monoclinic NaLa2TaO6 (sodium lanthanum tantalum oxide) (P21/c, No. 14) / HSE06 / shortest Na–neighbor distance in the first coordination shell: 2.329 Å / distance from sodium to the furthest atom in its first coordination sphere: 2.391 Å
tetragonal Zr2N2O (I4/mmm, No. 139) / OFR2 (remark: doubtful) / direction-averaged hole mass mh (harmonic mean): 0.761 m_e
tetragonal Mo-Cu-Ga compound Mo4CuGa (I422, No. 97), at the lattice parameters of Ta4CuGa / r2SCAN / phonon-limited in-plane resistivity ρab at 300 K: 153.1 μΩ·cm / c-axis ρe-ph at 300 K: 88.92 μΩ·cm / dimensionless electron–phonon coupling λel-ph: 0.730 / electron mean free path λ (300 K): 1.960 nm
3R-gallium selenide, -1% uniaxial strain parallel to [1-100] / rVV10 / energy difference ΔE with respect to the unstrained lattice: 0.623 meV/atom / applied uniaxial stress (σ > 0 for tension): -0.779 GPa
GeSi4C5 (I-4m2) / PBEsol / lowest zone-center optical phonon frequency (negative if imaginary): 182.7 1/cm / ε∞ (isotropic average): 7.253 / κl,avg (300 K): 192.0 W/(m K) / lattice contribution to the thermal conductivity normal to the c axis at 300 K: 232.5 W/(m K) / mean phonon thermal conductivity κph at 300 K, excluding phonon-isotope scattering: 245.2 W/(m K) / long-wavelength index of refraction (isotropic average): 2.693
ilmenite-type MgGeO3 (R-3) / r2SCAN / E_form: -2.40 eV per atom [expt.: MgGeO3 (phase not stated): formation enthalpy = -1208.3 kJ/mol (298 K)]
monoclinic InGaAl2Sb2As2 (Cm, No. 8) / PET-MAD-S 1.6 (machine-learned potential) / volume: 27.2 Å³ per atom
tetragonal Ti2PtIrCu2Al2 (P-4m2, No. 115) / PBEsol (remark: doubtful: the average over energy may be far from the value at the Fermi level itself, and can even change the other way) / electronic density of states near the Fermi level (within about 0.2 eV): 0.632 states/eV per atom
trigonal Sn2SiS2Se4 (P3m1, No. 156) / PET-OMAD-S+D3(BJ) (machine-learned potential) / volume: 21.3 Å³ per atom
orthorhombic ordered MoSn1.5Ge0.5 (Fmm2, No. 42) / r2SCAN / electronic density of states near the Fermi level (within about 0.2 eV): 0.376 states/eV per atom
cubic Nb-W-V compound NbWV4 (F-43m, No. 216), at the lattice parameters of MnWV4 / r2SCAN / avg. NN distance rNN: 2.593 Å / ⟨d⟩ from the Nb site to its 16 NNs: 2.907 Å
orthorhombic scandium vanadate (ScVO4) (Cmcm, No. 63) / PBEsol+DMFT / maximum long-time d-shell magnetic moment in the paramagnetic phase: 0.032 μB / maximum equal-time d-shell moment: 1.472 μB
KTlGeCl5Br (Imm2) / PET-MAD-S 1.6 (machine-learned potential) / volume: 27.0 Å³ per atom
orthorhombic Co-Ni compound Co4Ni (Immm, No. 71), under biaxial strain of -1.2% in the (100) plane / r2SCAN / distance from nickel to the furthest atom in its first coordination sphere: 2.490 Å / out-of-plane strain normal to (100): 0.859 %
Ti3Mo2Pt (P4/mmm), at 6 GPa / EAM (force field) / lowest zone-center optical phonon frequency (negative if imaginary): 96.60 1/cm
orthorhombic HfNbSi (hafnium niobium silicide) (Ima2, No. 46) / HSE06 / electronic density of states near the Fermi level (within about 0.2 eV): 0.475 states/eV per atom
rhombohedral fluorine (F) (R-3m, No. 166) / HSE06+D3 (remark: doubtful: two programs disagree under rVV10) / unit-cell edge length a: 3.163 Å / c: 10.94 Å / avg. NN distance rNN: 1.389 Å / shortest F–neighbor distance in the first coordination shell: 1.389 Å / distance from fluorine to the furthest atom in its first coordination sphere: 1.389 Å
orthorhombic V-Al compound V5Al (Cmmm, No. 65), P = 10 GPa / PET-OMat-S (machine-learned potential) (remark: without LO-TO splitting) / highest phonon wavenumber at q = 0 (without LO–TO splitting): 422 1/cm
orthorhombic Na2CdBr4 (sodium cadmium bromide) (Cmmm, No. 65) / r2SCAN+D4 (remark: without LO-TO splitting) / highest phonon wavenumber at q = 0 (without LO–TO splitting): 196 1/cm
trigonal Hf3S3Se2Te (P3m1, No. 156) / r2SCAN+rVV10 / E_form: -1.61 eV per atom
monoclinic Co-Cu-Ni compound Co2Cu5Ni (P2/m, No. 10) / MACE-MPA-0 (machine-learned potential) / modulus of rigidity (Hill average): 64.14 GPa / polycrystalline Young's modulus (Hill): 168.2 GPa / ω_max(Γ) of the simulation cell: 254.2 1/cm / mixing enthalpy with respect to R-3m CoNi3 and R-3m CoCu3: 10.33 meV/atom / νH: 0.311 / polycrystalline P-wave velocity: 5.126 km s⁻¹
trigonal B3PAsSb (P3m1, No. 156), under biaxial strain of -2.25% in the (0001) plane / revTPSS (remark: doubtful: the gap is so narrow that the bands may be crossed or inverted) / calculated min. direct gap: 1.781 eV
GaAl4N5 (Immm), at 9 GPa / SCAN+rVV10 / volume: 8.1 Å³ per atom
rhombohedral Ag-La-Pt-Au compound AgLaPtAu (R3m, No. 160) / r2SCAN / electronic density of states near the Fermi level (within about 0.2 eV): 0.307 states/eV per atom / mean magnitude of the group velocity on the Fermi surface: 6.741 10⁵ m/s / unscreened plasma energy averaged over polarisation directions: 4.359 eV / intraband plasma frequency ωp (E ∥ ab): 4.975 eV / ħω_p,c: 2.741 eV / ρ0λ averaged over transport directions: 19.87 10⁻¹⁶ Ω m²
Hf2ZrGa3Al6 (Fmmm), -0.8% biaxial strain in the (001) plane / PET-MAD-S 1.6 (machine-learned potential) / energy difference ΔE with respect to the unstrained lattice: 1.993 meV/atom / mean in-plane stress (negative in compression): -2.357 GPa
rhombohedral CoWF6 (cobalt tungsten fluoride) (R-3, No. 148) / HSE12s / total magnetic moment per atom: 0.12 μB per atom
monoclinic Sr6As3ICl2 (C2/m, No. 12) / PBEsol+D3(BJ) (remark: doubtful) / electron band mass: 0.24 m_e
monoclinic BiSb3In4O12 (Pm, No. 6) / r2SCAN+D4 / direction-averaged hole mass mh (harmonic mean): 2.359 m_e
rhombohedral ordered GaAs0.8Sb0.2 (R3m, No. 160) / LDA / E_form: -0.27 eV per atom
rhombohedral Na2SiSeO6 (R3, No. 146), (11-20) biaxial strain, ε∥ = +2.25%, ε⊥ = 0 / GW (G0W0 from r2SCAN) / calculated band gap Eg: 5.64 eV
tetragonal ordered WGe0.5Si1.5 (P4mm, No. 99) / r2SCAN / calculated band gap Eg: 0.00 eV
orthorhombic Ag2GeSiS4 (Fmm2, No. 42) / r2SCAN / volume: 21.5 Å³ per atom